V3C (Cmcm, orthorhombic)
functional: r²SCAN
electron-phonon coupling constant λ: 0.309
electron mean free path at 300 K: 6.490 nm

PtCoSi2 (Pmc21, orthorhombic)
functional: r²SCAN
electron-phonon coupling constant λ: 0.279
electron mean free path at 300 K: 9.342 nm

WTaRuNi (Pmmm)
functional: r²SCAN
electron-phonon coupling constant λ: 0.512
electron mean free path at 300 K: 5.708 nm

Pt3Au (Pmmm, orthorhombic)
functional: r²SCAN
electron-phonon coupling constant λ: 0.436
electron mean free path at 300 K: 6.739 nm

MoTiRu2Si4 (Pm, monoclinic)
functional: GGA-PBEsol
remark: doubtful
electron-phonon coupling constant λ: 1.007
electron mean free path at 300 K: 1.839 nm

ZrPdAl2 (Cmcm)
functional: r²SCAN
electron-phonon coupling constant λ: 0.326
electron mean free path at 300 K: 8.491 nm

NiRu2 (I4/mmm, tetragonal)
functional: GGA-PBEsol
remark: doubtful
electron-phonon coupling constant λ: 0.521

Al4Co (I4/mmm, tetragonal), shear strain of +1.12% between the [110] and [001] directions
functional: r²SCAN
electron-phonon coupling constant λ: 0.312
electron mean free path at 300 K: 13.55 nm

Cu3WNbTa (Pm, monoclinic)
functional: r²SCAN
electron-phonon coupling constant λ: 0.585
electron mean free path at 300 K: 4.410 nm

Cu4NiZr (F-43m, cubic), fixed ZrAuCu4 cell
functional: r²SCAN
electron-phonon coupling constant λ: 0.151
electron mean free path at 300 K: 10.99 nm

AlRh3 (Pm-3m, cubic)
functional: r²SCAN
electron-phonon coupling constant λ: 0.438
electron mean free path at 300 K: 4.650 nm

Ga2NiCa (Cmcm, orthorhombic)
functional: r²SCAN
electron-phonon coupling constant λ: 0.395
electron mean free path at 300 K: 7.577 nm

WV (Pm-3m, cubic), (1,1) superlattice
functional: r²SCAN
electron-phonon coupling constant λ: 0.579
electron mean free path at 300 K: 8.546 nm

Mo2TiNb (Imm2, orthorhombic)
functional: r²SCAN
electron-phonon coupling constant λ: 0.482
electron mean free path at 300 K: 6.644 nm

Ru2Lu (Fd-3m, cubic)
functional: GGA-PBEsol
remark: doubtful
electron-phonon coupling constant λ: 0.792
electron mean free path at 300 K: 2.389 nm

NbO (Pm-3m, cubic)
functional: GGA-PBEsol
electron-phonon coupling constant λ: 0.466
electron mean free path at 300 K: 9.147 nm

AlZn3Sc2 (Cm, monoclinic)
functional: r²SCAN
electron-phonon coupling constant λ: 0.497
electron mean free path at 300 K: 4.629 nm

Ba3Si5 (P-62m)
functional: r²SCAN
remark: doubtful: two programs disagree under PBEsol
electron-phonon coupling constant λ: 0.526

Al5Ni2IrRu2 (P4mm, tetragonal), +3% uniaxial strain parallel to [100]
functional: r²SCAN
electron-phonon coupling constant λ: 0.294
electron mean free path at 300 K: 11.87 nm

ZnCaGe (F-43m, cubic), fixed CaZnSn cell
functional: GGA-PBEsol
remark: doubtful
electron-phonon coupling constant λ: 0.202
electron mean free path at 300 K: 9.524 nm

Mo5W (Cmmm, orthorhombic)
functional: GGA-PBEsol
electron-phonon coupling constant λ: 0.398
electron mean free path at 300 K: 12.57 nm

YTiB4 (Pmmm), 1 + 1 superlattice
functional: GGA-PBEsol
electron-phonon coupling constant λ: 0.291
electron mean free path at 300 K: 12.20 nm

TiMo2HfN2 (Pm, monoclinic)
functional: r²SCAN
electron-phonon coupling constant λ: 0.551
electron mean free path at 300 K: 4.331 nm

Ru2TaZr (Fm-3m, cubic)
functional: GGA-PBEsol
remark: doubtful: two programs disagree under PBEsol
electron-phonon coupling constant λ: 0.762